Simulation summary

crystal & symmetry & system & theory & remark & Fermi contact term for ⁶⁹Ga [MHz] & dipolar hyperfine coupling T(⁶⁹Ga) (A∥ = A$_{iso}$ + 2T) [MHz] \\
\hline
wurtzite GaN & P63mc & Fe on Ga's site next to Sn on Ga's site, charge 0, spin 2, about Cs symmetry, nucleus: Ga with 4 N at 1.91 to 1.98 Å, 3.27 Å from the atom with the most spin, mean of 2 alike & DD-PBE0 on HSE06 geometries & the isotropic part lacks core polarization & 7.99 & 0.63 \\